First-principles data

gaseous MoF4(NH2), name: amidotetrafluoromolybdenum | binary-encounter-Bethe (BEB) theory on Hartree-Fock orbitals with an ωB97M-V threshold (remark: not checked against measurements) | Maxwellian-averaged ionization rate coefficient at an electron temperature of 2 eV 5e-17 m³/s | Maxwellian-averaged ionization rate coefficient at an electron temperature of 3 eV 5.3e-16 m³/s
cadmium telluride, Cl-for-Te substitution, charge +1, atom: Cd with 3 Te at 2.80 Å and 1 Cl at 2.95 Å, 3.0 Å from the defect | HSE06 ΔSCF on r2SCAN geometries (remark: such values missed their lab check, which had only other elements) | E$_{B}$(Cd 3d) − E$_{B}$(Cd 3d, perfect crystal) 0.61 eV
2H-MoSe2 [P63/mmc], Mn on Mo's site | DD-RSH-CAM (remark: a charge may not be stable; this method missed its lab check on levels) | 0–0 transition energy for electron capture starting from charge state 0 0.96 eV | lattice relaxation energy for electron capture by the 0 charge state 0.11 eV | average phonon energy for electron capture in charge state 0 25 meV | lower bound on the Huang–Rhys factor S for electron capture in charge state 0 4.3 | classical energy barrier to non-radiative electron capture by the defect in charge state 0 1.64 eV | luminescence peak if a centre of charge 0 captures an electron radiatively 0.85 eV
amorphous SiO$_{2}$ with surface densities of 2.1 OSi(CH3)3 and 2.1 OH per nm², surface O atom (bonded to H and Si, and to Mo of the adsorbate; donating an H bond to O; 3.0 Å below the adsorbate-free surface's top heavy atom) beside intact adsorbed MoF6, coverage = 0.69/nm2 | r2SCAN+rVV10 (remark: one small patch, and a learned potential made the glass; the surface is metastable, as it has a lower form; at best metastable, as a reacted form is lower) | O-H bond distance 1.01 angstrom | O-Si bond distance 1.66 angstrom | distance from surface O to the bonded Mo atom of the adsorbate 2.20 angstrom | H···O hydrogen-bond length (as donor) 1.60 angstrom
N-precovered (8.2 nm⁻²), Al-terminated θ-CuAl$_{2}$(001) with adsorbed CH$_{3}$CH(CH$_{2}$)CH$_{3}$, periodic surface cell of 1.46 square nanometres | r2SCAN+rVV10//rev-vdW-DF2 (remark: the same calculation in rev-vdW-DF2 missed its lab check on clean surfaces; the surface itself rearranges; the layer rearranges into a higher form than its reference, and a lower one may exist; the layer has a lower arrangement that the search missed; the search may have missed a lower arrangement of the layer; may include a further rebuilding of the surface) | formation energy w.r.t. CH$_{4}$(g) + H$_{2}$(g) 2.02 eV | ΔΔE_ads vs. clean surface (positive = weaker binding) -0.27 eV
gas-phase reaction of the precursor Ir(C$_{2}$H$_{4}$)(acac) with the co-reactant CH$_{3}$CH$_{2}$I, giving Ir(C$_{2}$H$_{4}$)(C$_{2}$H$_{5}$)(acac)I by oxidative addition, acac: acetylacetonate | ωB97X-D3(BJ) | ΔS‡(298 K, 1 bar) relative to separated reactants on the singlet surface -189.5 J/(mol K) | ZPVE term in the enthalpy barrier for the singlet channel with respect to infinitely separated reactants 0.8 kJ mol⁻¹
interstitial B at the Σ9 (221)[1-10] symmetric tilt grain boundary in CsCl-type NiAl, one B atom per 0.25 nm² of GB area, tension normal to the GB at 0 K, lateral lattice parameters fixed, 56-site bicrystal, minimum width 4.0 Å, GB spacing 14 Å, strain relative to the length of the clean bicrystal | r²SCAN (remark: a lower structure of the boundary may exist; a rearranged structure's, as it gave way in part first, so it may depend much on the loading steps) | distance between the Al-Ni neighbours that the load stretches most (at the highest stress) 4.72 Å | radius of the largest void, to the nearest nucleus, at the highest stress 2.5 angstrom | peak sideways sliding between neighbouring atoms at σ$_{max}$ 1.8 angstrom
monolayer WSe$_{2}$ capped with amorphous HfO$_{2}$, O atom (bonded to 3 Hf at 2.03 to 2.18 Å; 2.7 Å from the defect's centre; 6.3 Å into the amorphous HfO2 from the other interface) at interstitial H (charge -1; 6.6 Å into the amorphous HfO2 from the interface) in a stack | r2SCAN ΔSCF on HSE06+D3(BJ) geometries (remark: atoms' shifts narrowly missed their lab check; one small model of the interface; includes a wider rearrangement of the stack) | ΔE$_{B}$(O 1s) relative to the same atom in the defect-free system -0.10 eV
Si(100)-(2×1), with one OH and one H on each dimer, and every OH on the same side of the row, C atom (in a molecule with no bond to the surface; bonded to 3 H and N; one of 3 alike) of intact adsorbed NMe3, coverage 0.85 per nm² | PBEsol ΔSCF on r2SCAN+rVV10 geometries (remark: not checked against measurements; the surface is metastable, as it has a lower form) | core-level C 1s binding-energy shift (relative to C bonded to 3 H and N in gaseous NMe3) -0.64 eV
clean InAs(001)-β2(2×4), reaction Al(CH3)3(g) → Al(CH3)2* + CH3* (dissociative adsorption; Al(CH3)2 goes to the As atom and CH3 to the In atom) at a threefold atom at the trench's edge and the dimer atom that it bears (bare In and bare As), 2.96 nm² cell | RPBE//r2SCAN+rVV10 (remark: r2SCAN+rVV10 missed its lab check on barriers) | activation energy from the adsorbed state 0.07 eV | saddle-point energy relative to the separated reactants 0.09 eV | reverse barrier height E$_{b}$,rev 0.11 eV
a-Ga-Zn-O (cation ratio Ga:Zn = 1:1), Zn atom (bonded to 5 O; to 4 O without the defect; 3.59 Å from the defect) at interstitial H (charge -1; as a hydroxyl; nearest metals Zn at 2.4 Å, Ga at 2.5 Å, Ga at 2.6 Å, Zn at 2.7 Å and Ga at 3.0 Å) | LAK on r2SCAN geometries (remark: such values missed their lab check; a learned potential made the glass; metals trap two of the electrons; includes a lasting rearrangement of the glass) | zinc-67 quadrupolar coupling C_Q 29.6 MHz
Ti on the Si site at the coincidence interface between tetragonal WSi$_{2}$(110) and Ta-terminated TaN(0001) in the WC structure, minimum-energy site, areal solute density 1/0.71 nm⁻², commensurate 4:9 surface cells, θ = 0.2°, ε(TaN) = 3.1%, 2.3% | r²SCAN (remark: an idealized interface, with no sites tried inside the TaN) | shortest Ti–Si interatomic distance involving the solute 2.51 angstrom | shortest Ti–W interatomic distance involving the solute 2.67 angstrom | shortest Ti–Ta interatomic distance involving the solute 2.70 angstrom | Bader charge on the Ti solute atom 1.21 e | on-site moment of the Ti solute by Hirshfeld population analysis 0.00 μ_B | Voronoi volume of the Ti solute 14.8 Å3
(0001) face of ruthenium with 25% of its hcp hollows filled by oxygen in a 2×2 superstructure, surface Ru atom (bonded to 9 Ru, and to N of the adsorbate; 1.2 Å below the adsorbate-free surface's top heavy atom) beside intact adsorbed MeNH2, coverage = 0.99/nm2 | r2SCAN+rVV10 | smallest bonded Ru–Ru distance 2.59 angstrom | Ru-Ru bond length (max) 2.72 angstrom | distance from surface Ru to the bonded N atom of the adsorbate 2.21 angstrom
aluminum nitride, Ga-for-Al substitution complexed with a S-for-N substitution, charge +1, atom: S with 3 Al at 2.20 to 2.26 Å and 1 Ga at 2.23 Å, part of the defect | PBEsol ΔSCF on r2SCAN geometries (remark: such values missed their lab check, which had only other elements) | S 2p core-level binding energy shift relative to substitutional S on the N site in charge state +1 0.00 eV
h-BN [P63/mmc], N on B's site next to a vacancy of B, at the measured lattice, charge 0, spin 1/2, about Cs symmetry, nucleus: B with 3 N at 1.39 to 1.47 Å, 1.39 Å from the atom with the most spin | DD-PBE0 on HSE06 geometries | isotropic ¹¹B hyperfine coupling constant -9.74 MHz | ¹¹B anisotropic hyperfine constant b (A∥ = a + 2b) 3.75 MHz | boron-11 quadrupole coupling constant (QCC) 3.66 MHz | spin density integrated over the atom's Voronoi cell -0.004 electrons
amorphous In-Zn oxide (In:Zn = 2:1), O atom (bonded to 3 In and 1 Zn at 2.09 to 2.33 Å), defect-free, quenched sample 8 | r²SCAN (remark: such values missed their lab check; a learned potential made the glass) | electric quadrupole coupling constant C_Q of the O-17 nucleus -3.14 MHz | quadrupolar asymmetry 0.86
amorphous mixed oxide of indium, gallium and zinc in the atomic proportions 2:3:1, Ga atom (bonded to 4 O; 3.65 Å from the defect) at interstitial H (charge -1; as H on metal; nearest metals Zn at 1.6 Å, Ga at 1.7 Å, Ga at 3.2 Å, Ga at 3.5 Å and Zn at 3.6 Å) | HSE06 on r2SCAN geometries (remark: such values missed their lab check; a learned potential made the glass; usually not the lowest form at this charge) | nuclear quadrupole coupling constant C_Q of ⁷¹Ga 24.3 MHz
zinc oxide, Pt-for-Zn substitution, most favourable atomic arrangement for each defect charge | r²SCAN (remark: the spin is unsure; one charge would lose its carrier to a band; not checked against measurements) | transition level ε(2+/+) measured from the VBM -0.02 eV | rate of change with pressure of E$_{T}$ − E$_{V}$ for the (+2/+1) level -27 meV/GPa | pressure coefficient of the (+2/+1) transition level relative to the conduction band, as depth below the CBM 38 meV/GPa
a shorted capacitor of polar (Pca21) Hf0.5Zr0.5O2 (001) between Ti-ended TiN(111) electrodes, 8 cation planes thick, ordered alloy, rock-salt TiN strained to fit the film, abrupt single-domain model, polarization counted from cubic fluorite, with W in place of all the outermost cations and 1 O added for each outermost cation at its top interface, at the bottom electrode | TASK on r2SCAN+rVV10 geometries (remark: the same calculation in r2SCAN+rVV10 missed its lab check; sensitive to spin; includes any change in the interface's bonding) | change in electron Schottky barrier height on polarization reversal (P away from minus toward the electrode) 0.80 eV
gaseous Ti(OMe)4(AsH3), name: (arsine)tetramethoxotitanium | binary-encounter-Bethe (BEB) theory on Hartree-Fock orbitals with an ωB97M-V threshold (remark: not checked against measurements) | Maxwellian-averaged ionization rate coefficient at an electron temperature of 2 eV 4.3e-16 m³/s | Maxwellian-averaged ionization rate coefficient at an electron temperature of 3 eV 3.8e-15 m³/s | Maxwellian-averaged ionization rate coefficient at an electron temperature of 5 eV 2.7e-14 m³/s | Maxwellian-averaged ionization rate coefficient at an electron temperature of 10 eV 1.5e-13 m³/s
interstitial fluorine just below the aluminum-terminated (100) surface of RuAl, F coverage 5.6 atoms/nm² (4 per cell), most weakly bound atom at its most stable site 2.15–4.3 Å below the surface, the rest staying adsorbed | RPBE on rescaled rev-vdW-DF2 geometries (remark: the same calculation in rev-vdW-DF2 missed its lab check on pure metals; reference state: has an imaginary mode, so a lower structure may lie near) | E − E(F on surface) 5.20 eV
polar orthorhombic Hf$_{0.5}$Zr$_{0.5}$O$_{2}$ (space group Pca2_1) with 6.25% of the cations replaced by Ba and 12.5% by Nb, zero stress, single Hf$_{13}$Zr$_{13}$Nb$_{4}$Ba$_{2}$O$_{64}$ SQS, single domain, axis 1 ∥ long axis, axis 3 ∥ P (fluorite reference) | r2SCAN+rVV10 (remark: not checked against measurements) | piezoelectric coefficient e$_{33}$ -1.48 C m⁻² | piezoelectric coefficient e$_{31}$ -2.33 C m⁻² | piezoelectric coefficient e$_{32}$ -2.28 C m⁻² | piezoelectric coefficient e$_{15}$ -0.34 C m⁻² | piezoelectric coefficient e$_{24}$ 0.64 C m⁻²
chlorinated α-Al$_{2}$O$_{3}$(0001), with 5.1 terminal Cl and 5.1 bridging OH per nm², reaction O-H* + Hf(NEtMe)4 → O-Hf(NEtMe)3* + HNEtMe (first ligand exchange), 1.37 nm² simulation cell | HSE06-D3(BJ)//r2SCAN+rVV10 (remark: not checked against measurements; other bonds change too) | E(separated products) − E(separated reactants) 0.14 eV | reaction energy excluding product desorption (separated reactants to adsorbed products) -0.42 eV | energy of desorption of the gaseous product 0.56 eV
excess Co atom in non-crystalline Sc$_{2}$O$_{3}$, E$_{F}$ − E$_{VBM}$ = E$_{g}$/2 | PBEsol on r2SCAN geometries (remark: not checked against measurements; a learned potential made the glass) | charge state with the lowest formation energy 1 e